First-principles data

compound & functional & energy from the start [eV] \\
\hline
Si: silicon with 2 Cu and 1 H added, in charge state −1, structure 07e1ba & PBEsol & -0.08 \\